Calculated properties

Cu3O2 [R-3m] | DFT (r2SCAN) | transverse wave speed c_T in a polycrystalline solid: 1.426 km/s | Debye temperature (elastic): 206.4 K
BeSiSb2 [Aem2] | SevenNet-l3i5 (machine-learned potential) | transverse wave speed c_T in a polycrystalline solid: 2.374 km/s | Debye temperature (elastic): 272.4 K
HfZrIr2Co2Pb2 [P-4m2] | DFT (PBEsol) | transverse wave speed c_T in a polycrystalline solid: 1.713 km/s | Debye temperature (elastic): 225.6 K
Zr2PbBaO6 [Amm2] | DFT (PBEsol) | transverse wave speed c_T in a polycrystalline solid: 3.174 km/s | Debye temperature (elastic): 431.7 K
TlAgCdS2 [P2/c] | DFT (r2SCAN) | transverse wave speed c_T in a polycrystalline solid: 1.121 km/s | Debye temperature (elastic): 126.7 K
CoMnP [P-62m] | DFT (r2SCAN) | transverse wave speed c_T in a polycrystalline solid: 3.948 km/s | Debye temperature (elastic): 580.3 K
InAl2As2Sb [Cm], on the lattice of InAl2P2Sb | DFT (PBEsol) | transverse wave speed c_T in a polycrystalline solid: 2.498 km/s | Debye temperature (elastic): 286.9 K
MgSrBa2Te4 [P2/m] | DFT (r2SCAN) | transverse wave speed c_T in a polycrystalline solid: 1.934 km/s | Debye temperature (elastic): 191.1 K
PdZrSi [P-62m] | DFT (PBEsol) | transverse wave speed c_T in a polycrystalline solid: 3.264 km/s | Debye temperature (elastic): 429.3 K
Cs2AuP [Cmcm] | DFT (PBEsol) | transverse wave speed c_T in a polycrystalline solid: 1.028 km/s | Debye temperature (elastic): 106.8 K
NaHTe [P21/m] | BEEF-vdW | transverse wave speed c_T in a polycrystalline solid: 1.446 km/s | Debye temperature (elastic): 164.7 K
PtCo6Rh [P-6m2] | DFT (r2SCAN) | transverse wave speed c_T in a polycrystalline solid: 2.734 km/s | Debye temperature (elastic): 401.0 K